{"compound": "orthorhombic ZrTiGe2S8", "space_group": "No. 71", "method": "MACE-MPA-0 (machine-learned potential)", "remark": "without LO-TO splitting", "highest zone-center phonon frequency [cm⁻¹]": 360}
{"compound": "NbCo2Ga", "space_group": "P4/mmm", "method": "DFT-PBE", "remark": "without LO-TO splitting", "highest zone-center phonon frequency [cm⁻¹]": 245}
{"compound": "rhombohedral AsSbSe2Te", "space_group": "No. 160", "method": "PBE+D3(BJ)", "remark": "without LO-TO splitting", "highest zone-center phonon frequency [cm⁻¹]": 208}
{"compound": "SrAgNiAs2", "space_group": "I-4m2", "system": "+1% biaxial strain in the (001) plane", "method": "MACE-MPA-0 (machine-learned potential)", "remark": "without LO-TO splitting", "highest zone-center phonon frequency [cm⁻¹]": 182}
{"compound": "marcasite-type RuAs2", "space_group": "Pnnm", "system": "+1.5% uniaxial strain along [010], other dimensions held", "method": "DFT-r2SCAN", "remark": "without LO-TO splitting", "highest zone-center phonon frequency [cm⁻¹]": 294}
{"compound": "CuAu-I-type Ga2AsSb", "method": "MACE-MPA-0 (machine-learned potential)", "remark": "without LO-TO splitting", "highest zone-center phonon frequency [cm⁻¹]": 226}
{"compound": "tetragonal In5P3As2", "space_group": "No. 119", "method": "GFN1-xTB (tight binding)", "remark": "without LO-TO splitting", "highest zone-center phonon frequency [cm⁻¹]": 349}
{"compound": "InB2N3", "space_group": "Cmc21", "system": "+1.5% biaxial strain in the (100) plane, other dimensions held", "method": "DFT-PBEsol", "remark": "without LO-TO splitting", "highest zone-center phonon frequency [cm⁻¹]": 1002}